Calculated properties

Calculations on Ba3S2Se (#164) with DFT (r2SCAN) yield a cell volume per atom of 34.3 Å^3/atom.